{"formula": "interstitial C segregated to the IrAl(110)/WC-structured TaN(0001) interface with Ta termination of the TaN", "case": "solute coverage 1 atom per 1.14 nm², 9:16 coincidence cell, 5.9° rotation, TaN strained -0.4% and -4.2%", "xc": "r²SCAN", "remark": "not checked against measurements; an idealized interface, with no sites tried inside the TaN; the host has moments that may be an artifact; the conductor would break within itself first", "free-surface segregation energy from an interstitial site in bulk IrAl (negative if bound) (solute on the TaN fracture surface) [eV]": -5.37}